DFT (r2SCAN) predicts that N2ScV (#227) has a volume of 10 Å³ per atom.
DFT (r2SCAN) predicts that Nb6Mn6BeSi3BP (P3) has a volume of 14 Å³ per atom.